{"formula": "Ta₅S(001) surface", "sg": "P4/nmm", "xc": "r²SCAN+rVV10", "work function φ [eV]": 4.0}
{"formula": "AgZrHfH₃(105) surface", "sg": "P4/nmm", "xc": "r2SCAN", "work function φ [eV]": 4.0}
{"formula": "GaBe₃Ti₂(11-22) surface", "sg": "P6₃/mmc", "xc": "r2SCAN", "work function φ [eV]": 4.1}
{"formula": "Pd₃Ni₃Mo₂W(100) surface", "sg": "Ama2", "case": "without spin polarization", "xc": "r2SCAN", "work function φ [eV]": 4.9}
{"formula": "hexagonal HfB₂(11-22) surface", "xc": "r2SCAN", "work function φ [eV]": 3.9, "experiment": "HfB2 (P6/mmm): work function = 3.85 eV"}
{"formula": "HfTiN2", "sg": "P63/mmc", "case": "(10-10) surface", "xc": "r2SCAN", "work function φ [eV]": 3.0}
{"formula": "AuSbTe(100) surface", "sg": "Pnma", "xc": "r2SCAN", "work function φ [eV]": 4.4}
{"formula": "Mo₃Sc(311) surface", "sg": "Fm-3m", "xc": "r2SCAN", "work function φ [eV]": 3.4}
{"formula": "FeTiGe₂(110) surface", "sg": "Pbam", "xc": "r2SCAN", "work function φ [eV]": 4.2}
{"formula": "SnRu₂LaN(131) surface", "sg": "Cmcm", "xc": "r2SCAN", "work function φ [eV]": 3.7}
{"formula": "Mg2Ni3Pt", "sg": "P63/mmc", "case": "(10-10) surface", "xc": "r2SCAN", "work function φ [eV]": 3.9}
{"formula": "FeScSi(101) surface", "sg": "Pnma", "xc": "r2SCAN", "work function φ [eV]": 3.3}
{"formula": "AlTc₇Nb₆(3-1-21) surface", "sg": "R-3", "xc": "r2SCAN", "work function φ [eV]": 4.0}
{"formula": "GdAl3", "sg": "Pm-3m", "case": "(211) surface", "xc": "r2SCAN", "work function φ [eV]": 3.7}
{"formula": "Sc4Os3In", "sg": "P4/mmm", "case": "(100) surface", "xc": "r2SCAN", "work function φ [eV]": 3.9}
{"formula": "Cu₃Hf(11-20) surface", "sg": "P6₃/mmc", "xc": "r2SCAN", "work function φ [eV]": 4.4}
{"formula": "MoHf₄Ge₃(112) surface", "sg": "I4/mcm", "xc": "r2SCAN", "work function φ [eV]": 3.8}
{"formula": "ZrEu₄N₄(10-1) surface", "sg": "C2/c", "xc": "r2SCAN", "work function φ [eV]": 2.3}
{"formula": "ReHf(331) surface", "sg": "Fd-3m", "xc": "PBEsol", "work function φ [eV]": 3.8}
{"formula": "CdCu₄Zr(100) surface", "sg": "F-43m", "xc": "r2SCAN", "work function φ [eV]": 4.5}
{"formula": "Ga₂Zn₇(11-20) surface", "sg": "P-31m", "xc": "r2SCAN", "work function φ [eV]": 4.3}
{"formula": "RuPdO₄(021) surface", "sg": "Cmmm", "xc": "r2SCAN", "work function φ [eV]": 6.2}
{"formula": "L12 AlHf₃(111) surface", "xc": "r2SCAN", "work function φ [eV]": 4.2}
{"formula": "Fe₂Mn₈V₉(114) surface", "sg": "I4/mmm", "xc": "r2SCAN", "work function φ [eV]": 4.2}
{"formula": "Fe₅SiB₂(102) surface", "sg": "I4/mcm", "xc": "r2SCAN", "work function φ [eV]": 4.7}
{"formula": "Pt₂Ir₆B₈IBr₂(001) surface", "sg": "P-1", "xc": "r2SCAN", "work function φ [eV]": 5.6}
{"formula": "Fe₄HfSc(10-10) surface", "sg": "P6₃mc", "xc": "r2SCAN", "work function φ [eV]": 3.7}
{"formula": "GaCoGe(112) surface", "sg": "Pnma", "case": "without spin polarization", "xc": "r2SCAN", "work function φ [eV]": 4.5}
{"formula": "Pt₂V₄C₃(0001) surface", "sg": "P-3m1", "xc": "r2SCAN", "work function φ [eV]": 4.7}
{"formula": "tulameenite (CuPt₂Fe)", "case": "(111) surface plane", "xc": "r2SCAN", "work function φ [eV]": 5.1}
{"formula": "HoAl3", "sg": "R-3m", "case": "(0001) surface", "xc": "r2SCAN", "work function φ [eV]": 4.1}
{"formula": "Na₁₃K₂(100) surface", "sg": "P4₂/mnm", "xc": "r2SCAN", "work function φ [eV]": 2.5}